Calculated properties

amorphous In-Ga-Zn oxide (In:Ga:Zn = 3:1:1), Zn atom (bonded to 4 O and 1 H; to 5 O without the defect; 1.87 Å from the defect) at an O vacancy holding two H (charge 0; as two H on metals; the missing O was bonded to 1 In and 3 Zn; nearest metals Zn at 1.9 Å, Zn at 2.1 Å, In at 2.1 Å, Zn at 2.8 Å and Zn at 3.3 Å) by r2SCAN (remark: such values missed their lab check; a learned potential made the glass) => quadrupole coupling C_Q of ⁶⁷Zn -21.5 MHz, field-gradient asymmetry η 0.75
cubic Ni₃Si (Pm3̄m), interstitial H diffusion, H₂ pressure of 1 bar, dilute-solution approximation, neglecting tunneling and compound formation by r2SCAN + harmonic transition-state theory (remark: not checked against measurements) => log10 of the permeability in atoms/(m s) (100 °C) 2.6, log10 of the permeability in atoms/(m s) (400 °C) 10.2, log10 of the permeability in atoms/(m s) (800 °C) 13.8
otherwise H-covered Si(001)-2×1, reaction Ge2H6(g) → GeH3* + GeH3* (dissociative adsorption; GeH3 goes to the Si atom and GeH3 to the As atom) at the two atoms of one dimer (bare Si and bare As), 2.36 nm² cell by r2SCAN+rVV10 (remark: not checked against measurements) => adsorption energy before reaction (negative if bound) -0.41 eV, reaction energy (from the separated reactants to the product) -0.53 eV
a single Mg adatom on Co(0001) by transition-state theory on RPBE (remark: the same calculation in r2SCAN+rVV10 missed its lab check on barriers; only a scale, as the barrier is under 3 kT) => rate per path of hopping in the easiest direction (25 °C) 5.6e+11 s⁻¹, rate per path of hopping in the easiest direction (100 °C) 7.1e+11 s⁻¹, rate per path of hopping in the easiest direction (250 °C) 9.3e+11 s⁻¹, rate per path of hopping in the easiest direction (400 °C) 1.1e+12 s⁻¹
ordinary bond between two As atoms in the near-interface region of Al₂O₃ on (001)-oriented, As-terminated In₀.₅Ga₀.₅As, 1.2 Å into the In0.5Ga0.5As from interface 1, the upper As-terminated (001) face of In0.5Ga0.5As against Al2O3, total charge 0, reaction: among the atoms of As-As + H2O, a step that breaks As-Al and O-H and forms As-H by RPBE (remark: one path at one site in one model; not checked against measurements) => energy of the initial state relative to the neutral site alone and H2O in the gas 0.55 eV, energy of the final state relative to the neutral site alone and H2O in the gas 0.04 eV
In-substituted ZnO (P63mc, Zn-site dopant fraction 2.78%, dopant concentration 1.2×10²¹ cm⁻³), neutral dopants in a periodic supercell, undoped r2SCAN lattice parameters, without SOC by LAK on r2SCAN geometries (remark: the same calculation in HSE06 missed its lab check) => calculated change in the band gap on doping (between the host-like band edges) -0.123 eV
amorphous InGaZnO₄ bearing 6.9 OH groups per square nanometer, O atom (bonded to O, and to O of the surface) of intact adsorbed O3, coverage 0.86 × 10¹⁴ cm⁻² by r2SCAN on r2SCAN+rVV10 geometries (remark: one small patch, and a learned potential made the glass; the surface is metastable, as it has a lower form; a bond of the surface opens; less sure, as electrons probably drifted into a level that the hole pulls down) => Bader charge of O (with the core hole, counting its charge) 0.01 e, adsorbate's gain of Bader electrons with the core hole (which overstates the charge transfer) 0.58
Ti–O bond cleavage in TiF₃-OTi(OH)₃ (a cluster model of TiO₂) by HF in aqueous solution, extra explicit H2O: 3, etchant: 1 mol/L, path: alternative to lowest found, mechanism: metal binds incoming group first by r2SCAN-D4/SMD//B3LYP-D4 (remark: this method missed its lab check; the metal has fewer neighbors than in many solids, so may react far more easily than its film; the metal may hold too few waters; ωB97M-V's barriers on metals are below measured ones; forms with a further bridge, which can be much lower, were left out) => Gibbs energy barrier at 25 °C (largest rise from the reactants or any minimum reached first) 47.8 kJ/mol
a shorted capacitor of polar (Pca21) Hf0.5Zr0.5O2 (001) between Mo-ended MoN(0001) electrodes, 8 cation planes thick, ordered alloy, NiAs-type MoN strained to fit the film, abrupt single-domain model, polarization counted from cubic fluorite by LDA on r2SCAN+rVV10 geometries (remark: the same calculation in r2SCAN+rVV10 missed its lab check; the electrode is strained by up to 8.1%; includes any change in the interface's bonding) => change in the electron barrier on polarization switching (pointing away from the electrode minus toward it) -0.70 eV
t-phase HfO₂ (space group P42/nmc) with 6.25 cation% Sn, in-plane cell vectors of the polar phase's (111) plane scaled by -2% biaxial strain, own orientation of lowest energy, one special quasi-random Hf₃₀Sn₂O₆₄ cell by PBEsol (remark: not checked against measurements; the tetragonal cell is distorted, and is tetragonal only on average) => shortest edge of the pseudocubic cell 5.100 Å, middle edge of the pseudocubic cell 5.103 Å, longest edge of the pseudocubic cell 5.262 Å
surface-bound SiClN(CH₃)₂ on silicon-terminated NbSi₂(101̄2) by rev-vdW-DF2 (remark: this method missed its lab check) => formation energy (against CH4(g), NH3(g), SiH4(g), HCl(g) and H2(g)) -0.78 eV
AlN, Ti replacing Al (Ti_{Al}) by G0W0 from r2SCAN + r2SCAN relaxation energies (remark: less sure for a partly filled d or f shell; the host's gap may be too narrow; not converged with the cell's size; not checked against measurements) => transition level above valence band (+1/0) 4.05 eV
bare W(110), reaction Mo(NMe2)4 → Mo(NMe2)3* + NMe2* (Mo(NMe2)4 = tetrakis(dimethylamido)molybdenum), 1.13 nm² cell, gas at 10 Pa by transition-state theory on rev-vdW-DF2//r2SCAN+rVV10 (remark: this method missed its lab check on sticking probabilities; a higher saddle may lie on the way; a lower, reacted state exists; other bonds change too; the adsorbed molecule has a nearly broken bond) => Arrhenius activation energy of the reaction from the adsorbed state (250 °C) 0.05 eV, log10 of the rate constant of the reaction from the adsorbed state in s⁻¹ (250 °C) 12.5
otherwise H-covered Si(001)-2×1, band of the Ge-H stretch of GeH2 bonded to two Si (the lower in wavenumber of 2 such; one mode per cell) at the reacting site before the step Cl* + H* → HCl(g) (with one atom from each of two neighbouring top atoms that aren't dimerised (GeH-Cl and GeH-H); each site atom also has an outer H), 2.4 nm² cell by rev-vdW-DF2 => harmonic wavenumber 2002 cm-1
substitutional nitrogen impurity (N_O) in amorphous In-Ga-Zn-O of composition In:Ga:Zn = 1:1:2, O site with Ga–O = 1.83 Å and Zn–O = 1.95, 1.97, 2.05 Å before defect formation, E_F = E_CBM, chemical potentials from ½N₂ and ½O₂ by HSE06 (remark: a learned potential made the glass; not checked against measurements, and a related check on crystals missed; a single hole may be bound too weakly; one site in one model) => formation energy (charge 0) 5.00 eV
isolated neutral Mg–As diatomic system, lowest-energy electronic solution found, head-on encounter, energy as E_CM by scalar-relativistic Hartree-Fock (remark: not checked against measurements) => distance of closest approach (at 1000 eV) 0.4622 Å, distance of closest approach (at 3000 eV) 0.3056 Å